Computed values

NbWMn2 (Fm-3m) by DFT (LDA) => density of states within about 0.4 eV of the Fermi level 1.370 states/eV per atom
LaOsAl4 (Pmma), (010) in-plane biaxial strain of -1.2% by BEEF-vdW => density of states within about 0.4 eV of the Fermi level 0.423 states/eV per atom, mean in-plane stress, positive in tension -2.053 GPa
CaHfN2 (Imma), C2/m order by DFT-r2SCAN => density of states within about 0.4 eV of the Fermi level 0.073 states/eV per atom, energy relative to the R-3m order 176.9 meV/atom
Si2CP4 (Aea2), +5.4% shear strain between [010] and [100] by DFT-PBEsol => density of states within about 0.4 eV of the Fermi level 0.156 states/eV per atom, energy relative to the unstrained cell 1.035 meV/atom, shear stress 0.311 GPa
MgZrNi2 (Fm-3m) by DFT-HSE06 => density of states within about 0.4 eV of the Fermi level 0.510 states/eV per atom
Sc3IrRhPb (P4mm) by BEEF-vdW => density of states within about 0.4 eV of the Fermi level 0.592 states/eV per atom
NbPdSi (Pnma), +2.4% biaxial strain in the (010) plane by r2SCAN+SOC => density of states within about 0.4 eV of the Fermi level 0.521 states/eV per atom
Nb6Fe7 mu phase by DFT-r2SCAN => density of states within about 0.4 eV of the Fermi level 0.913 states/eV per atom, spin polarisation near the Fermi level 10.82 %, largest spin moment on one atom 2.726 μB
Ni2Pd4Cu3Sn3 (P3m1) by DFT-r2SCAN => density of states within about 0.4 eV of the Fermi level 0.462 states/eV per atom
TiCr2AlC2 (P6_3/mmc), at a pressure of 5 GPa by DFT-r2SCAN => density of states within about 0.4 eV of the Fermi level 0.485 states/eV per atom, spin polarisation near the Fermi level 36.49 %, largest spin moment on one atom 1.952 μB
lacunar spinel Nb4GaS8 by DFT-HSE06 => density of states within about 0.4 eV of the Fermi level 0.437 states/eV per atom
NbSn3S5Se3 (Cm) by DFT-PBEsol => density of states within about 0.4 eV of the Fermi level 0.301 states/eV per atom